DFT results

DFT (PBE) gives LiAlPI (space group P63mc) a N(E) within ~0.4 eV of EF of 0.233 states/eV per atom.
vdW-DF-C09 gives WVSe2Te2 (space group P3m1) a N(E) within ~0.4 eV of EF of 0.339 states/eV per atom, a spin polarization around the Fermi energy of -24.64 % and a largest atomic spin magnetic moment of 0.880 Bohr magnetons.
DFT (r2SCAN) gives the titanium tungsten vanadium carbide TiW2VC2 (space group Pm) a N(E) within ~0.4 eV of EF of 0.424 states/eV per atom.
DFT (PBEsol) gives TaNbAsP (space group Pmm2) (4 + 4 superlattice) a N(E) within ~0.4 eV of EF of 0.238 states/eV per atom.
DFT (r2SCAN) predicts that ZrTiTa2W2 (space group Pmna) (2 + 2 superlattice) (remark: doubtful) has a N(E) within ~0.4 eV of EF of 0.719 states/eV per atom.
r2SCAN+D3(BJ) predicts that Pd2GeSi (space group Pmn21) has a N(E) within ~0.4 eV of EF of 0.247 states/eV per atom.
DFT (PBEsol) gives PdPtGeSi (space group Pm) (1 + 1 superlattice) a N(E) within ~0.4 eV of EF of 0.275 states/eV per atom.
DFT (PBE) gives the zirconium oxide Zr3O (space group P6322) a N(E) within ~0.4 eV of EF of 0.681 states/eV per atom.